Simulation summary

| formula | system | theory | remark | energy relative to the bulk rutile (P42/mnm) phase without strain [meV per cation] | energy of the equally strained crystal that it was cut from relative to the bulk rutile (P42/mnm) phase without strain [meV per cation] |
|---|---|---|---|---|---|
| a free-standing (101) film of 4 cation layers cut from anatase (I41/amd) TiO2 | at -2% biaxial strain, bare | r2SCAN on r2SCAN+rVV10 geometries | not checked against measurements; these methods wrongly put other TiO2 phases below rutile | 178.4 | -12.1 |